Calculated properties

We ran BEEF-vdW on Co2PtNi4 (Imm2) and found that its calculated band gap is 0.0 eV.

When Cd_Sb (3-fold site) in Sb4Te3 (R-3m) (1 in 16) is calculated with optB86b-vdW (remark: doubtful: it includes the strain energy of another functional's geometry), the substitution energy is 0.5 eV.

When Zr_Y in YIr2Si2 (Cmme) (1 in 6) is calculated with DFT-PBEsol, the density of states within about 0.4 eV of the Fermi level is 0.455 states/eV per atom.

When As_S (site 2 of 4) in Mo3SnS4Se4 (P3m1) (1 in 12) is calculated with hybrid DFT (HSE06), the density of states within about 0.4 eV of the Fermi level is 0.139 states/eV per atom.

We ran DFT-PBEsol on Pb_Sn in AgCu4Sn (F-43m) (1 in 4) and found that its density of states within about 0.4 eV of the Fermi level is 0.367 states/eV per atom.

We ran vdW-DF-C09 on Sr_Ca in CaPdF4 (I4/mcm) (1 in 4) (remark: doubtful: it includes the strain energy of another functional's geometry) and found that its substitution energy is -0.1 eV.

When Ba8Ga3FeSe4 (Cm) is calculated with DFT (r2SCAN), the formation energy is -1.3 eV per atom.

When H_N (next to 2 W and 3 Zr) in ZrWN2 (P-6m2) (1 in 16) is calculated with optB88-vdW (remark: doubtful: it includes the strain energy of another functional's geometry), the substitution energy is 1.8 eV.

We ran DFT (r2SCAN) on the TaWN2 (11-20) surface (P3m1) (4.5 Å film) (remark: doubtful: the cells may differ in a second way, such as a distortion that only some of them made, so their differences needn't come from the stated change) and found that its density of states within about 0.2 eV of the Fermi level is 0.259 states/eV per atom.

We ran DFT (r2SCAN) on neutral V_Nb in Ti2NbMn3 (P4/mmm) (24-atom cell) (remark: doubtful) and found that its density of states within about 0.4 eV of the Fermi level is 0.884 states/eV per atom, its spin polarisation near the Fermi level is -50.24 %, its net spin moment of the cell is 14.03 μB and its largest spin moment on one atom is 2.685 μB.

We ran DFT (r2SCAN) on a (110) film of Ta2NbRu2Cu (about 8 Å thick, with Ni for the outermost Ru) and found that its work function is 4.0 eV.

When In substituting for Cd in chalcopyrite CdGeAs2 (I-42d) (1 in 10) is calculated with r²SCAN+rVV10 (remark: doubtful), the substitution energy is 0.4 eV.

We ran PET-MAD-S 1.6 (machine-learned potential) on In4GaTe3Se2 (R3m) and found that its lowest optical phonon at the zone centre (negative if imaginary) is 31.00 cm⁻¹.

We ran DFT (LDA) on Cd substituting for Si in SiO2 (I-42d) (1 in 16) (remark: doubtful: it includes the strain energy of another functional's geometry) and found that its substitution energy is 11.2 eV.

We ran DFT (r2SCAN) on the (101) surface of PdIn4 (P4/nbm) (4.3 Å film) and found that its density of states within about 0.2 eV of the Fermi level is 0.387 states/eV per atom.

We ran PET-OMat-S (machine-learned potential) on the chromium antimony trisulfide (001) surface (Pnma) (18.8 Å film) and found that its surface energy is 0.1 J/m².